First-principles data

ωB97X-D3(BJ) gives the transition state of the gas-phase protolysis ScCp3 + CH3OH → Sc(CH3O)Cp2 + CpH (singlet PES) a Sc-C distance (breaking bond) of 2.71 Å, a Sc-C Mayer bond order (breaking bond) of 0.51, a H-O distance (breaking bond) of 1.32 Å, a H-O Mayer bond order (breaking bond) of 0.32, a Sc-O distance (forming bond) of 2.05 Å and a Sc-O Mayer bond order (forming bond) of 0.57.